Calculated properties

| Compound | Theory | Mo-N distance in the transition state (breaking bond) [Å] | N-H distance in the transition state (forming bond) [Å] | Magnitude of the transition state's imaginary frequency (rigid slab) [cm-1] | Net Bader charge on the adsorbate in the transition state [e] | Zero-point correction to the forward barrier [eV] |
|---|---|---|---|---|---|---|
| reaction Mo(N(CH3)2)4* + H* → Mo(N(CH3)2)3* + HN(CH3)2* on Mo(110) | rev-vdW-DF2 | 2.28 | 1.35 | 1251 | -0.81 | -0.03 |